When KAuSe [Cmcm] is calculated with HSE06, the calculated lowest direct bandgap is 3.08 eV.
When GaScN2 [No. 156] is calculated with r2SCAN+rVV10, the volume is 12 Å³ per atom.
When WLuSe2Br3 [No. 143] (gap: HSE06, wavelength: 589, thickness: 500) is calculated with HSE06 (with r2SCAN's spin-orbit coupling added), the calculated band gap in the presence of spin-orbit coupling is 1.58 eV and the calculated lowest direct gap minus fundamental gap (SOC included) is 0.00 eV.
We ran HSE06 on NaLi2AgSe2 [Ibam] and found that its formation energy per atom is -1.0 eV atom⁻¹.
We ran r²SCAN on AuBi2 [Pa-3] and found that its ρ_calc is 12.03 g/cm^3, its energy relative to competing phases is 3 meV per atom, its crystal binding energy relative to isolated atoms is 2.67 eV atom⁻¹ and its DOS(EF) is 0.49 per eV per atom.
We ran HSE06 with spin-orbit coupling on AuK2As [No. 63] and found that its calculated electronic band gap is 1.4 eV.
We ran r²SCAN on WNb [No. 67] and found that its intrinsic (phonon-limited) resistivity along the easy transport direction at 300 K is 6.52 μΩ·cm, its maximum-to-minimum directional resistivity ratio is 1.70, its phonon-limited resistivity at 77 K from the Ziman formula (r2SCAN) is 1.03 μΩ·cm, its temperature coefficient of the phonon-limited resistivity at 300 K in r2SCAN is 0.37 % per K, its r2SCAN Drude scattering time τ at 300 K is 12.1 fs and its plasma energy ħω_p (r2SCAN) is 7.09 eV.
When CuAu-I AlGaAs2 is calculated with r2SCAN+rVV10, the ρ_calc is 4.53 g/cm^3, the energy relative to competing phases is 4 meV per atom and the crystal binding energy relative to isolated atoms is 3.74 eV atom⁻¹.
When LiOCN (lithium cyanate) [No. 160] is calculated with r²SCAN, the highest Γ-point phonon frequency without LO–TO splitting is 2288 1/cm, the frequency of the most intense Raman mode in the 120–400 cm⁻¹ range is 253 1/cm, the Raman scattering efficiency of the strongest peak in the 120–400 cm⁻¹ range is 2.1 10⁻⁹ per cm and steradian, the combined scattering efficiency of all Raman peaks from 120 to 400 cm⁻¹ (longitudinal optical phonons omitted) is 3.0 10⁻⁹ per cm and steradian and the fraction of the full spectrum's integrated Raman intensity due to the strongest line from 120 to 400 cm⁻¹ is 0.0 %.
When Mg3P2 (magnesium phosphide) [No. 164] is calculated with r2SCAN+rVV10, the ρ_calc is 2.32 g/cm^3, the energy relative to competing phases is 28 meV per atom and the crystal binding energy relative to isolated atoms is 3.29 eV atom⁻¹. Experimentally, Mg3P2 (Ia-3) has a density of 2.055 g/cm³.
When Hg3CuTe2I3 [No. 1] is calculated with the Wannier-Mott model (on r2SCAN's masses and permittivity), the a_exc (Wannier-Mott) is 35.6 Å and the exciton binding energy Eb (Wannier–Mott model) is 0.026 eV.
We ran r²SCAN on Bi2BaSb2O9 [No. 139] and found that its net magnetization is 0.0 Bohr magnetons per atom.